Simulation summary

Formula  Space group  Case  Method  Remark  Result
BaMgAlSn2  I-4m2  -  PET-MAD-S 1.6 (machine-learned potential)  without LO-TO splitting  top optical phonon 240 cm-1
Ba3CaSe4  P4/mmm  -1.5% uniaxial strain along [110]  r2SCAN  -  energy relative to the unstrained cell 2.252 meV/atom; uniaxial stress, positive in tension -1.439 GPa